First-principles data

Formula	Symmetry	Theory	Static k value
alpha-Tb2S3	-	r²SCAN	18.6
Rb3TiF7	P4/mbm	r²SCAN	9.8